Calculated properties

The ligand transfer F* + B(OCH3)3 → OCH3* + BF(OCH3)2, which hands OCH3 to a top Si atom (originally bonded to 3 O and 1 F) on SiO$_{2}$(101) (α-cristobalite) with 4.9 F nm⁻² (cell area 1.63 nm²) was studied in rev-vdW-DF2//r2SCAN+rVV10 (remark: not checked against measurements), where its E$_{ads}$ before reaction (negative = bound) equals -0.32 eV, its ΔE$_{r}$ from isolated reactants to desorbed products equals 0.10 eV, its reaction energy to the adsorbed products, referenced to the separated reactants, excluding desorption equals -0.24 eV and its desorption energy of the volatile product equals 0.33 eV. Within DFT-r2SCAN, a Ga atom (bonded to 4 O; 3.92 Å from the defect) at an O vacancy (charge 0; the missing O was bonded to 3 Ga; nearest metals Ga at 1.4 Å, Ga at 1.5 Å, Ga at 2.8 Å, Ga at 3.2 Å and Ga at 3.3 Å) in Ga$_{2}$O$_{3}$ in the amorphous state (remark: such values missed their lab check; a learned potential made the glass) is found to have a NQCC C_Q for Ga-71 of 15.2 MHz and a η (EFG) of 0.85. gaseous AsH2(hmds) (name: (bis(trimethylsilyl)amino)arsine) was studied in ωB97X-D3(BJ), where its Hirshfeld charge on As equals 0.20 e, its Hirshfeld charge per terminal H on the central As atom equals -0.02 e and its Hirshfeld charge on the bis(trimethylsilyl)amido ligand equals -0.16 e. The etch step (*Ge)2Ge(OH)2 + H2O(g) + NH3(g) → (*Ge)Ge(OH)3 + *GeH + NH3(g) (H2O breaking the Ge-Ge back bond, with NH3 as the proton's relay; once the site has reacted with 1 H2O) on hydrogen-passivated Ge(100)-2×1 surface with one hydrogen atom on each dimer atom (in-plane cell area of 1.28 nm²) was studied in RPBE//r2SCAN+rVV10 (remark: not checked against measurements), where its coadsorption energy E$_{coads}$ of both reactant molecules (negative = bound) equals -0.40 eV, its relative energy of the separated products (separated reactants = 0) equals 0.72 eV, its E(adsorbed products) − E(separated reactants) equals 0.51 eV and its desorption energy E$_{des}$ of the volatile product equals 0.22 eV. A Hf atom (bonded to 7 O at 1.97 to 2.34 Å; bonded to the added O; 2.8 Å into the monoclinic HfO2(010) from the electrode's outer plane) at interstitial O (3.8 Å into the monoclinic HfO2(010) from the electrode's outer plane) in a stack of (010)-oriented monoclinic HfO$_{2}$ between (110)-oriented molybdenum electrodes with an additional 5.6 oxygen atoms per square nanometre was studied in r2SCAN ΔSCF (remark: atoms' shifts narrowly missed their lab check; one small model of the interface; includes a wider rearrangement of the stack; atoms move off their sites; without the defect, a final state screened by an electron from the metal, up to 1 eV under the poorly screened one; a final state screened by an electron from the metal, up to 1 eV under the poorly screened one; the frozen core made Hf's shifts 21% too large in test molecules), where its ΔE$_{B}$(Hf 4f) relative to the same atom in the defect-free system equals 0.13 eV. rs-CaO (16-f.u. supercell, 8 Ca replaced with Zn) (one quasi-random atomic arrangement, lattice vectors frozen at their stress-free values, symmetry P1, pseudo-cubic axes a, b, c from shortest to longest, one domain at 0 K) was studied in DFT (LDA) (remark: not checked against measurements), where its effective k value along b over ±1 MV/cm equals 21.6, its induced polarization along b at 1 MV/cm (stiffer sense) equals 1.77 μC cm⁻², its stored energy density ∫E dP from 0 to 1 MV/cm along b, on the stiffer side of the P–E curve equals 0.88 J/cm³, its ΔP$_{b}$ from 0 to 1 MV/cm (E ∥ b, softer sense) equals 1.89 μC cm⁻² and its dielectric energy density at 1 MV/cm applied in the more easily polarised sense of the b axis equals 0.96 J/cm³. Within LC-ωPBE, a Si3≡Si• dangling bond near the HfSiO$_{4}$/Si(001) interface (0.6 Å into the Si from interface 1, the upper (001) face of Si against HfSiO4, total charge 0, reaction: among the atoms of Si• + HCl, a step that breaks Cl-H and forms Si-H) (remark: one path at one site in one model; a more direct path may be much lower; not checked against measurements) is found to have a forward barrier height of 0.25 eV. Carbon incorporated on the oxygen sublattice adjacent to germanium incorporated on the zirconium sublattice in baddeleyite (zirconium dioxide) (net charge +2, oxygen site of coordination number 3, defect symmetry C1) was studied in DFT-r2SCAN, where its ⟨d(C–O)⟩ over 2 O neighbors of the defect C equals 1.281 Å and its total magnetic moment (spin contribution) equals 0 Bohr magnetons. Within r2SCAN on r2SCAN+rVV10 geometries, intact adsorbed ZrCl4 on amorphous Si$_{3}$N$_{4}$ terminated with 4.3 F and 4.3 NH per nm² (θ = 0.86 nm⁻²) (remark: one small patch, and a learned potential made the glass; the surface is metastable, as it has a lower form) is found to have a ΔE$_{vac}$ relative to the adsorbate-free surface of 1.16 eV. Within PBEsol on HSE06 geometries, Co on Al's site in wurtzite AlN (P63mc) (charge 0, spin 2, about Cs symmetry, nucleus: Al with 4 N at 1.88 to 1.90 Å, 3.12 Å from the atom with the most spin, mean of 2 alike) (remark: not a gapped ground state in this method) is found to have a ²⁷Al quadrupolar coupling constant of 1.33 MHz and a ∫(ρ↑ − ρ↓) dV over the atom's Voronoi cell of 0.013 electrons. the sublimation Ag3(C5BrF6N2)3(s) → Ag3(C5BrF6N2)3(g) (C5BrF6N2 has SMILES FC(F)(F)c1n[n-]c(C(F)(F)F)c1Br) (crystalline molecular solid, Pbca phase, Z = 8 per primitive cell) was studied in r2SCAN+rVV10//rev-vdW-DF2 (remark: the same calculation in rev-vdW-DF2 missed its lab check on differences between like compounds), where its electronic energy change on sublimation (no vibrational terms) equals 249.4 kJ/mol and its subl. enthalpy (298 K, ΔE$_{static}$ − 2RT approximation) equals 244.5 kJ/mol. Selenium incorporated on the oxygen sublattice in ordered Hf$_{0.5}$Zr$_{0.5}$O$_{2}$ (No. 2) (ordered alloy, 2i site coordinated by 1 Hf, 2 Zr and 1 O, mean distance 2.20 Å) was studied in DD-RSH-CAM (remark: an unsure finite-size correction), where its (6+/4+) thermodynamic transition level above the valence band edge equals 1.66 eV and its (6+/4+) thermodynamic transition level below the conduction band edge equals 4.87 eV. Carbon in an interstitial position in ordered Mg$_{0.25}$Zn$_{0.75}$Se (No. 215) (atomically ordered alloy) was studied in r2SCAN with HSE06 band edges (remark: a lower state may be missing), where its highest stable charge state equals 2 e and its lowest value of q among the stable charge states equals -1 e. Within HSE06-D3(BJ)//r2SCAN+rVV10, the ligand transfer O* + SO2Cl2 → O-SO2Cl* + Cl*, which hands Cl to a top W atom (originally bonded to 5 O) on bare monoclinic WO3(001) (1.08 nm² cell) (remark: not checked against measurements) is found to have an E$_{ads}$ before reaction (negative = bound) of -0.85 eV and an energy change from the separated reactants to the product of -0.83 eV. Within r2SCAN-D4/SMD//B3LYP-D4 with no outer waters, the aqueous conversion of [Ce(C2F3O2)(H2O)8]²⁺ (tricapped trigonal prismatic, doublet, ligand bound by 1 carboxyl O) to [Ce(C2F3O2)(H2O)7]²⁺ (dodecahedral, doublet, ligand bound by 1 carboxyl O) (balanced by liquid water; ligand, in any protonation state: trifluoroacetate) (remark: not checked against measurements; Ce's f orbital was held fixed, which can move it by several kJ/mol) is found to have a standard Gibbs energy change (ΔG°, 25 °C) of 0.1 kJ/mol. the reaction Ti(CH3)2Cp2* → Ti(CH3)Cp2* + CH3* on Si/Ti-terminated Ti5Si3(0001) was studied in harmonic transition-state theory on optB88-vdW//rev-vdW-DF2 (remark: the same calculation in rev-vdW-DF2 missed its lab check on barriers; the program warned about an electronic state; an adsorbate's ring lies on the surface, and has nearly left its metal), where its common logarithm of the rate constant of the back reaction in s⁻¹ per site, at 300 °C and unit coverages equals -20.5. An O atom (bonded to 2 In and 1 Ga; 3.72 Å from the defect) at interstitial H (charge -1; as a hydroxyl; nearest metals Ga at 2.2 Å, Zn at 2.4 Å, Zn at 2.5 Å, Ga at 2.5 Å and Zn at 2.6 Å) in In-Ga-Zn oxide (amorphous, 1:2:1 metal atomic ratio) was studied in HSE06 on r2SCAN geometries (remark: such values missed their lab check; a learned potential made the glass; metals trap two of the electrons, and in HSE06 such forms are almost never as stable as charge +1; includes a lasting rearrangement of the glass), where its ¹⁷O NMR quadrupolar coupling parameter C_Q equals 5.33 MHz. The etch step CF4(g) → CF3 (on 1 O) + F (on 1 Ge) (CF4 breaking its C-F bond) on bare (110)-oriented rutile GeO$_{2}$ surface (in-plane cell area of 1.07 nm²) was studied in r2SCAN+rVV10 (remark: sensitive to the slab's thickness), where its ZPE correction to the activation energy from the adsorbed state equals -0.01 eV, its zero-point vibrational energy (ZPVE) contribution to the transition state energy relative to isolated reactants equals 0.01 eV, its ΔZPE for reactant adsorption equals 0.02 eV and its zero-point energy correction to the reaction energy relative to the separated reactants equals 0.03 eV. A surface O atom (bonded to 3 Ir, and to B of the adsorbate; level with the adsorbate-free surface's top heavy atom) beside intact adsorbed BMe3 on (2×2) phase of fcc-site O on Ir(111) at 1/4 ML coverage (θ = 0.98 nm⁻²) was studied in r2SCAN ΔSCF on r2SCAN+rVV10 geometries (remark: its lab check passed, but had no case like this), where its E$_{B}$(O 1s) (E$_{F}$ = 0, calibrated to one experimental line) equals 530.59 eV. Within DD-PBE0 on HSE06 geometries, carbon incorporated on the oxygen sublattice adjacent to hydrogen in an interstitial position in c-indium(III) oxide (charge 0, spin 1/2, about C1 symmetry, nucleus: In with 5 O at 2.14 to 2.26 Å and 1 C at 2.20 Å, 2.2 Å from the atom with the most spin) (remark: this charge is never the stable one; the isotropic part lacks core polarization) is found to have an isotropic part of the ¹¹⁵In hyperfine interaction of -49.9 MHz and a b(¹¹⁵In) (A∥ = a + 2b) of 13.8 MHz. An O atom (of a hydroxyl; neighbours Ga at 1.86 Å (which has 4 O), In at 2.26 Å (5 O); H at 0.986 Å; 0.99 Å from the defect) at interstitial H (charge -1; as a hydroxyl; nearest metals Ga at 2.4 Å, In at 2.7 Å, Ga at 2.8 Å, Ga at 3.1 Å and Ga at 3.2 Å) in indium gallium oxide (amorphous, 1 In per 2 Ga) was studied in LAK ΔSCF on r2SCAN geometries (remark: a learned potential made the glass; metals trap two of the electrons, and in HSE06 such forms are almost never as stable as charge +1; includes a lasting rearrangement of the glass; without the cell's charged background, about 0.2 eV higher per unit of positive charge), where its core-electron binding energy shift ΔCEBE of O 1s from the O mean in the defect-free film equals 0.76 eV. diffusion of the pair of substitutional W and a vacancy on Si sites along the (113) twin boundary in C54 TiSi2 (with a the shortest axis and c the longest) was studied in DFT-r2SCAN (remark: not checked against measurements; a lower path may exist), where its barrier height for diffusive migration along [1-10] equals 1.30 eV, its migration barrier along the easiest direction, referenced to bulk equals 0.34 eV and its migration barrier in the easiest direction minus the bulk's, plus the segregation energy equals -2.96 eV. a regular C-C bond with added H and OH near the interface of SiO2 on the polar faces of 4H-SiC (model 4) (at a depth of 1.1 Å in 4H-SiC, measured from interface 1 between its Si face (0001) and SiO$_{2}$) was studied in HISS (remark: one site in one model; a lower structure may be missing; the passivant doesn't stay bonded at the defect; the defect moves or rebonds away from this site; its depth differs with its charge; the same calculation in HSE06 missed its lab check), where its 0/-1 CTL referenced to the 4H-SiC VBM equals 2.69 eV and its -1/-2 CTL referenced to the 4H-SiC VBM equals 3.12 eV. polar orthorhombic (Pca21) ZrO$_{2}$ with Ca on 6.25% of the cation sites and compensating vacancies on 3.12% of the O sites (+2% biaxial strain relative to the polar phase's (001) plane, lowest-energy orientation for this phase, one Zr$_{30}$Ca$_{2}$O$_{62}$ SQS cell) was studied in DFT-PBEsol (remark: not checked against measurements; the polar phase is strongly distorted), where its total energy relative to the ferroelectric orthorhombic (Pca2_1) film equals -17.0 meV per formula unit. Within r2SCAN on HSE06 geometries, tungsten incorporated on the hafnium sublattice adjacent to a vacancy on the oxygen sublattice in monoclinic hafnia (No. 14) (charge -2, spin 1, on the O site with 3 Hf at a mean 2.08 Å, about C1 symmetry, nucleus: W with 4 O at 2.06 to 2.18 Å and 2 Hf at 2.75 to 2.77 Å, part of the defect and with the most spin) (remark: the ground state is unsure) is found to have a ∫(ρ↑ − ρ↓) dV over the atom's Voronoi cell of 1.257 electrons. Within DFT-r2SCAN, an In atom (bonded to 6 O; 2.80 Å from the defect) at interstitial H (charge -1; as a hydroxyl; nearest metals Zn at 2.5 Å, Zn at 2.6 Å, In at 2.8 Å, Ga at 3.0 Å and In at 3.2 Å) in In-Ga-Zn oxide (amorphous, 2:1:3 metal atomic ratio) (remark: not checked against measurements; a learned potential made the glass; it may ionize in a larger cell; metals trap two of the electrons, and in HSE06 such forms are almost never as stable as charge +1; includes a lasting rearrangement of the glass; without the cell's charged background, about 0.2 eV higher per unit of positive charge; with the core hole its sign may differ) is found to have an In 1s BE shift (initial state only) vs. mean In BE of the defect-free film of 0.15 eV and an initial-state contribution to the In 1s binding energy shift, referenced to the same atom with no defect present of 0.03 eV. Within r2SCAN+rVV10, polar orthorhombic (Pca21) ZrO2 with La on 6.25% of the cation sites and compensating vacancies on 1.56% of the O sites ((111) film at +1% biaxial strain, one quasi-random Zr30La2O63 cell, uniform polarization reversal with oxygen crossing the cation planes, through Pbcm) is found to have a transition-state cell volume normalised by the number of cation sites of 34.40 Å^3 and a calculated E$_{g}$ (at the transition state) of 3.86 eV. a Pca2_1 Hf$_{0.5}$Zr$_{0.5}$O$_{2}$(001) ferroelectric capacitor with RuAl(110) top and bottom electrodes in short circuit (8 cation planes thick, ordered alloy, CsCl-type RuAl strained to fit the film, abrupt single-domain model, polarization counted from cubic fluorite, with 1/2 O removed and 1/2 F added for each outermost cation at its top interface, polarized toward the top interface) was studied in spin-polarized r2SCAN+rVV10 on geometries relaxed without spin (remark: the same calculation in HSE06 missed its lab check), where its φ$_{Bn}$ at the interface where P points from the electrode into the film equals 1.69 eV, its electron injection barrier at the electrode to which the polarization points equals 2.26 eV, its hole Schottky barrier height with polarization pointing away from the interface equals 2.93 eV and its p-type SBH (polarization into the interface) equals 2.36 eV. Within RPBE on rescaled r2SCAN geometries, a free-standing 0.58 nm diameter [2-1-10] nanowire of intermetallic Pd$_{2}$Al$_{3}$ (No. 164) (periodic Al$_{4}$Pd$_{3}$ cell of 7 atoms, current parallel to the wire, at 300 K) (remark: not checked against measurements) is found to have a ballistic conductance at -0.2 eV relative to the Fermi level of 2.70 G₀, a ballistic conductance at -0.1 eV relative to the Fermi level of 4.81 G₀, a ballistic conductance at +0.1 eV relative to the Fermi level of 4.54 G₀ and a ballistic conductance at +0.2 eV relative to the Fermi level of 4.09 G₀. Within binary-encounter-Bethe (BEB) theory on G0W0 levels//ωB97X-D3(BJ), gaseous ZnH(tBu) (name: (tert-butyl)hydridozinc) (remark: not checked against measurements) is found to have a 10 eV total electron ionisation (EI) cross-section of 0.214 Å², a 12 eV total electron ionisation (EI) cross-section of 0.666 Å², a 15 eV total electron ionisation (EI) cross-section of 2.25 Å², a 20 eV total electron ionisation (EI) cross-section of 5.66 Å², a 30 eV total electron ionisation (EI) cross-section of 10.5 Å² and a 50 eV total electron ionisation (EI) cross-section of 14.4 Å². Ir on Ti's site in tetragonal PbTiO3 (P4mm) was studied in DFT-HSE06 (remark: a further charge may be stable), where its highest stable charge state equals 2 e. polar orthorhombic (Pca21) HfO2 with Sn on 6.25% of the cation sites ((111) film at 0% biaxial strain, one quasi-random Hf30Sn2O64 cell, uniform polarization reversal through the tetragonal structure) was studied in HSE06 on r2SCAN+rVV10 geometries, where its calculated E$_{g}$ (at the transition state) equals 5.87 eV.